According to r2SCAN on HSE06 geometries, the O–Mg complex (O_N–Mg_Si) in beta-Si3N4 [#176] (charge +1, spin 1, on the N site with 3 Si at a mean 1.74 Å, about C1 symmetry, nucleus: N with 2 Si at 1.74 Å and 1 Mg at 1.97 Å, with the most spin) (remark: in a test radical the isotropic part was over 25% off the all-electron value) has a ¹⁴N isotropic hyperfine coupling constant of 21.2 MHz and a nitrogen-14 anisotropic hyperfine parameter (A∥ − a)/2 of 16.7 MHz. According to HSE, N on the O site (N_O) in bixbyite Y2O3 (charge +2, spin 1/2, about C1 symmetry, nucleus: N with 1 O at 1.38 Å and 3 Y at 2.30 to 2.58 Å, part of the defect and with the most spin) has a ¹⁴N isotropic hyperfine coupling constant of 21.0 MHz, a nitrogen-14 anisotropic hyperfine parameter (A∥ − a)/2 of 34.5 MHz, a ¹⁴N quadrupole coupling constant e²qQ/h of -7.55 MHz, a quadrupolar asymmetry parameter ηQ of 0.42, a net spin within the atom's Voronoi cell of 0.703 electrons and a s-orbital spin population in the atom's PAW sphere of 0.016 electrons. At the DD-PBE0 on HSE06 geometries level, a N-on-Al antisite (N_Al) in wurtzite AlN [#186] (charge +3, spin 1/2, about Cs symmetry, nucleus: N with 3 N at 1.31 to 1.38 Å, part of the defect, 2.82 Å from the atom with the most spin) shows a ¹⁴N isotropic hyperfine coupling constant of 1.73 MHz, a nitrogen-14 anisotropic hyperfine parameter (A∥ − a)/2 of 0.51 MHz, a ¹⁴N quadrupole coupling constant e²qQ/h of -0.46 MHz and a net spin within the atom's Voronoi cell of 0.012 electrons. According to PBEsol on HSE06 geometries, the H–Fe complex (H_i–Fe_Ga) in wurtzite GaN (charge +1, spin 5/2, about C3v symmetry, nucleus: N with 1 H at 1.01 Å and 3 Ga at 1.95 Å, 3.06 Å from the atom with the most spin) has a ¹⁴N isotropic hyperfine coupling constant of 0.68 MHz, a nitrogen-14 anisotropic hyperfine parameter (A∥ − a)/2 of 0.48 MHz, a ¹⁴N quadrupole coupling constant e²qQ/h of 1.31 MHz and a net spin within the atom's Voronoi cell of 0.027 electrons. According to PBEsol on HSE06 geometries, a silicon–oxygen divacancy (Vac_Si–Vac_O) in sinoite (Si2N2O) (charge 0, spin 1, about C1 symmetry, nucleus: N with 2 Si at 1.70 to 1.71 Å, 3.0 Å from the atom with the most spin) (remark: the ground state is unsure) has a ¹⁴N isotropic hyperfine coupling constant of 19.6 MHz, a nitrogen-14 anisotropic hyperfine parameter (A∥ − a)/2 of 13.4 MHz, a ¹⁴N quadrupole coupling constant e²qQ/h of 3.35 MHz and a net spin within the atom's Voronoi cell of 0.646 electrons. At the PBEsol on HSE06 geometries level, the N–C complex (N_O–C_O) in monoclinic HfO2 (charge 0, spin 1/2, on the O site with 4 Hf at a mean 2.20 Å and the O site with 3 Hf at a mean 2.08 Å, about C1 symmetry, nucleus: N with 1 C at 1.46 Å and 4 Hf at 2.09 to 2.55 Å, part of the defect, 1.46 Å from the atom with the most spin) (remark: this charge is never the stable one) shows a ¹⁴N isotropic hyperfine coupling constant of 0.98 MHz, a nitrogen-14 anisotropic hyperfine parameter (A∥ − a)/2 of 7.56 MHz, a ¹⁴N quadrupole coupling constant e²qQ/h of 2.39 MHz and a net spin within the atom's Voronoi cell of 0.162 electrons. At the PBEsol on HSE06 geometries level, a H interstitial defect (H_i) in h-BN (at the measured lattice, charge 0, spin 1/2, about C3v symmetry, nucleus: N with 3 B at 1.44 to 1.48 Å, 2.13 Å from the atom with the most spin, mean of 3 alike) (remark: this charge is never the stable one) shows a ¹⁴N isotropic hyperfine coupling constant of 10.3 MHz, a nitrogen-14 anisotropic hyperfine parameter (A∥ − a)/2 of 5.86 MHz, a ¹⁴N quadrupole coupling constant e²qQ/h of 0.66 MHz and a net spin within the atom's Voronoi cell of 0.109 electrons. According to HSE, the N–C complex (N_O–C_Al) in alpha-Al2O3 (charge -1, spin 1/2, about C1 symmetry, nucleus: N with 1 C at 1.38 Å and 3 Al at 1.90 to 2.01 Å, part of the defect, 1.38 Å from the atom with the most spin) (remark: this charge is never the stable one) has a ¹⁴N isotropic hyperfine coupling constant of -0.46 MHz, a nitrogen-14 anisotropic hyperfine parameter (A∥ − a)/2 of 5.79 MHz, a ¹⁴N quadrupole coupling constant e²qQ/h of 3.32 MHz, a quadrupolar asymmetry parameter ηQ of 0.24, a net spin within the atom's Voronoi cell of 0.095 electrons and a s-orbital spin population in the atom's PAW sphere of 0.001 electrons.